crystal & case & theory & remark & ΔE$_{B}$(O 1s) with respect to the pristine-film O average [eV] \\
\hline
a-InGaZnO$_{4}$ & O atom (neighbours Ga at 1.91 Å (which has 4 O), Ga at 1.98 Å (4 O), Zn at 2.15 Å (4 O), In at 2.20 Å (5 O); 3.62 Å from the defect) at an O vacancy holding one H (charge +1; as H on metal; the missing O was bonded to 1 In, 1 Ga and 2 Zn; nearest metals Ga at 1.9 Å, Zn at 2.3 Å, Zn at 2.4 Å, In at 2.5 Å and Zn at 3.2 Å) & r²SCAN ΔSCF & not checked against measurements; a learned potential made the glass; without the cell's charged background, about 0.2 eV higher per unit of positive charge & 0.97 \\